At the r²SCAN+U level, MnFe₃O₅ (space group Cmcm) shows a mass density of 5.45 g/cm^3 and an E_hull (compound itself excluded from the hull) of 52 meV atom⁻¹.
According to r²SCAN, TcSb₂ (space group Pnnm) has a mass density of 8.42 g/cm^3, an E_hull (compound itself excluded from the hull) of 38 meV atom⁻¹, a cohesion energy of 3.84 eV atom⁻¹ and a N(EF) of 0.31 per eV per atom.
At the r²SCAN+rVV10 level, CuHgSeI (space group Pbam) shows a mass density of 7.08 g/cm^3, an E_hull (compound itself excluded from the hull) of 24 meV atom⁻¹ and a cohesion energy of 2.49 eV atom⁻¹.
At the r²SCAN level, GeSe2 (space group Fdd2) shows a mass density of 4.17 g/cm^3, an E_hull (compound itself excluded from the hull) of -26 meV atom⁻¹ and a cohesion energy of 3.29 eV atom⁻¹. In the lab, GeSe2 (amorphous) shows a density of 4.16 g/cm³ (293 K). In the lab, GeSe2 (phase not stated) shows a cohesive energy of 3.14 eV per atom (heats of formation).
At the GGA-PBEsol level, kagome CoSn shows a mass density of 9.00 g/cm^3, an E_hull (compound itself excluded from the hull) of -41 meV atom⁻¹ and a N(EF) of 0.49 per eV per atom.
At the r²SCAN level, Na3Rh4Ga4 (space group I-43m) shows a mass density of 5.84 g/cm^3, an E_hull (compound itself excluded from the hull) of 167 meV atom⁻¹, a cohesion energy of 3.65 eV atom⁻¹ and a N(EF) of 0.43 per eV per atom.
At the r²SCAN level, Y₃GaC (space group Pm-3m) shows a mass density of 5.06 g/cm^3, an E_hull (compound itself excluded from the hull) of 8 meV atom⁻¹, a cohesion energy of 5.17 eV atom⁻¹ and a N(EF) of 0.07 per eV per atom.
According to r²SCAN+rVV10, Bi₃AsS₃ (space group P2₁/m) has a mass density of 6.99 g/cm^3, an E_hull (compound itself excluded from the hull) of 66 meV atom⁻¹ and a cohesion energy of 3.12 eV atom⁻¹.
According to r²SCAN+D4, Tb2NCl2 (space group P-3m1) has a mass density of 6.43 g/cm^3, an E_hull (compound itself excluded from the hull) of -27 meV atom⁻¹ and a N(EF) of 0.24 per eV per atom.
At the r²SCAN level, Y₃In₄ (space group R-3) shows a mass density of 6.58 g/cm^3, an E_hull (compound itself excluded from the hull) of 37 meV atom⁻¹, a cohesion energy of 3.72 eV atom⁻¹ and a N(EF) of 0.67 per eV per atom.
At the r²SCAN level, MgHg₂Te₃ (space group Cc) shows a mass density of 6.42 g/cm^3, an E_hull (compound itself excluded from the hull) of 13 meV atom⁻¹ and a cohesion energy of 2.05 eV atom⁻¹.
At the r²SCAN+rVV10 level, Sc₃Bi₂Te (space group C2/m) shows a mass density of 7.16 g/cm^3, an E_hull (compound itself excluded from the hull) of 18 meV atom⁻¹, a cohesion energy of 4.37 eV atom⁻¹ and a N(EF) of 0.39 per eV per atom.